Calculations on Ba3ZrRu2O9 in P63/mmc with r2SCAN yield a paramagnetic Curie–Weiss temperature of 34 K.